{"compound": "gaseous Ti(tBu)Cl3", "system": "name: (tert-butyl)trichlorotitanium", "method": "binary-encounter-Bethe (BEB) theory on G0W0 levels//ωB97X-D3(BJ)", "remark": "not checked against measurements", "σ_ion (total, electron impact, 10 eV) [Å²]": 0.0461, "σ_ion (total, electron impact, 12 eV) [Å²]": 0.365, "σ_ion (total, electron impact, 15 eV) [Å²]": 3.26, "σ_ion (total, electron impact, 20 eV) [Å²]": 9.29, "σ_ion (total, electron impact, 30 eV) [Å²]": 17.5, "σ_ion (total, electron impact, 50 eV) [Å²]": 24.0}
{"compound": "gaseous WO2(NEtMe)2", "system": "name: bis(ethylmethylamido)dioxotungsten", "method": "binary-encounter-Bethe (BEB) theory on G0W0 levels//ωB97X-D3(BJ)", "remark": "not checked against measurements", "σ_ion (total, electron impact, 10 eV) [Å²]": 0.256, "σ_ion (total, electron impact, 12 eV) [Å²]": 1.01, "σ_ion (total, electron impact, 15 eV) [Å²]": 3.72, "σ_ion (total, electron impact, 20 eV) [Å²]": 10.2, "σ_ion (total, electron impact, 30 eV) [Å²]": 19.9, "σ_ion (total, electron impact, 50 eV) [Å²]": 28.1}
{"compound": "gaseous AlMe2(Me-amd)", "system": "name: (N,N'-dimethylacetamidinato)dimethylaluminium", "method": "binary-encounter-Bethe (BEB) theory on G0W0 levels//ωB97X-D3(BJ)", "remark": "not checked against measurements", "σ_ion (total, electron impact, 10 eV) [Å²]": 0.403, "σ_ion (total, electron impact, 12 eV) [Å²]": 1.35, "σ_ion (total, electron impact, 15 eV) [Å²]": 3.99, "σ_ion (total, electron impact, 20 eV) [Å²]": 9.74, "σ_ion (total, electron impact, 30 eV) [Å²]": 17.9, "σ_ion (total, electron impact, 50 eV) [Å²]": 24.3}
{"compound": "gaseous AsFBr", "system": "name: bromofluoroarsenic", "method": "binary-encounter-Bethe (BEB) theory on G0W0 levels//ωB97X-D3(BJ)", "remark": "not checked against measurements", "σ_ion (total, electron impact, 10 eV) [Å²]": 0.112, "σ_ion (total, electron impact, 12 eV) [Å²]": 0.453, "σ_ion (total, electron impact, 15 eV) [Å²]": 1.70, "σ_ion (total, electron impact, 20 eV) [Å²]": 3.73, "σ_ion (total, electron impact, 30 eV) [Å²]": 6.46, "σ_ion (total, electron impact, 50 eV) [Å²]": 8.51}
{"compound": "gaseous SnMe3(vinyl)", "system": "name: trimethyl(vinyl)tin", "method": "binary-encounter-Bethe (BEB) theory on G0W0 levels//ωB97X-D3(BJ)", "remark": "not checked against measurements", "σ_ion (total, electron impact, 10 eV) [Å²]": 0.0449, "σ_ion (total, electron impact, 12 eV) [Å²]": 1.07, "σ_ion (total, electron impact, 15 eV) [Å²]": 3.20, "σ_ion (total, electron impact, 20 eV) [Å²]": 7.91, "σ_ion (total, electron impact, 30 eV) [Å²]": 14.3, "σ_ion (total, electron impact, 50 eV) [Å²]": 18.9}
{"compound": "gaseous ScCl2(NMe2)", "system": "name: dichloro(dimethylamido)scandium", "method": "binary-encounter-Bethe (BEB) theory on G0W0 levels//ωB97X-D3(BJ)", "remark": "not checked against measurements", "σ_ion (total, electron impact, 10 eV) [Å²]": 0.106, "σ_ion (total, electron impact, 12 eV) [Å²]": 0.591, "σ_ion (total, electron impact, 15 eV) [Å²]": 3.09, "σ_ion (total, electron impact, 20 eV) [Å²]": 7.51, "σ_ion (total, electron impact, 30 eV) [Å²]": 13.5, "σ_ion (total, electron impact, 50 eV) [Å²]": 18.1}
{"compound": "gaseous Se(vinyl)2", "system": "name: divinylselenium", "method": "binary-encounter-Bethe (BEB) theory on G0W0 levels//ωB97X-D3(BJ)", "remark": "not checked against measurements", "σ_ion (total, electron impact, 10 eV) [Å²]": 0.481, "σ_ion (total, electron impact, 12 eV) [Å²]": 1.29, "σ_ion (total, electron impact, 15 eV) [Å²]": 3.20, "σ_ion (total, electron impact, 20 eV) [Å²]": 6.50, "σ_ion (total, electron impact, 30 eV) [Å²]": 11.1, "σ_ion (total, electron impact, 50 eV) [Å²]": 14.5}
{"compound": "gaseous GeCl3(dmp)", "system": "name: trichloro(3-dimethylaminopropyl)germane", "method": "binary-encounter-Bethe (BEB) theory on G0W0 levels//ωB97X-D3(BJ)", "remark": "not checked against measurements", "σ_ion (total, electron impact, 10 eV) [Å²]": 0.0924, "σ_ion (total, electron impact, 12 eV) [Å²]": 0.761, "σ_ion (total, electron impact, 15 eV) [Å²]": 4.14, "σ_ion (total, electron impact, 20 eV) [Å²]": 11.2, "σ_ion (total, electron impact, 30 eV) [Å²]": 21.1, "σ_ion (total, electron impact, 50 eV) [Å²]": 29.0}
{"compound": "gaseous MoBr4", "system": "name: molybdenum tetrabromide", "method": "binary-encounter-Bethe (BEB) theory on G0W0 levels//ωB97X-D3(BJ)", "remark": "not checked against measurements", "σ_ion (total, electron impact, 10 eV) [Å²]": 0.185, "σ_ion (total, electron impact, 12 eV) [Å²]": 1.07, "σ_ion (total, electron impact, 15 eV) [Å²]": 4.95, "σ_ion (total, electron impact, 20 eV) [Å²]": 10.7, "σ_ion (total, electron impact, 30 eV) [Å²]": 17.3, "σ_ion (total, electron impact, 50 eV) [Å²]": 21.6}
{"compound": "gaseous ZnMe(SMe)", "system": "name: (methanethiolato)(methyl)zinc", "method": "binary-encounter-Bethe (BEB) theory on G0W0 levels//ωB97X-D3(BJ)", "remark": "not checked against measurements", "σ_ion (total, electron impact, 10 eV) [Å²]": 0.297, "σ_ion (total, electron impact, 12 eV) [Å²]": 1.12, "σ_ion (total, electron impact, 15 eV) [Å²]": 2.70, "σ_ion (total, electron impact, 20 eV) [Å²]": 5.72, "σ_ion (total, electron impact, 30 eV) [Å²]": 9.89, "σ_ion (total, electron impact, 50 eV) [Å²]": 13.0}
{"compound": "gaseous PdS", "system": "name: palladium monosulfide", "method": "binary-encounter-Bethe (BEB) theory on G0W0 levels//ωB97X-D3(BJ)", "remark": "not checked against measurements", "σ_ion (total, electron impact, 10 eV) [Å²]": 0.366, "σ_ion (total, electron impact, 12 eV) [Å²]": 1.41, "σ_ion (total, electron impact, 15 eV) [Å²]": 3.21, "σ_ion (total, electron impact, 20 eV) [Å²]": 5.54, "σ_ion (total, electron impact, 30 eV) [Å²]": 8.45, "σ_ion (total, electron impact, 50 eV) [Å²]": 10.6}
{"compound": "gaseous GeClI", "system": "name: chloroiodogermylene", "method": "binary-encounter-Bethe (BEB) theory on G0W0 levels//ωB97X-D3(BJ)", "remark": "not checked against measurements", "σ_ion (total, electron impact, 10 eV) [Å²]": 0.0666, "σ_ion (total, electron impact, 12 eV) [Å²]": 1.22, "σ_ion (total, electron impact, 15 eV) [Å²]": 3.62, "σ_ion (total, electron impact, 20 eV) [Å²]": 6.92, "σ_ion (total, electron impact, 30 eV) [Å²]": 10.7, "σ_ion (total, electron impact, 50 eV) [Å²]": 12.9}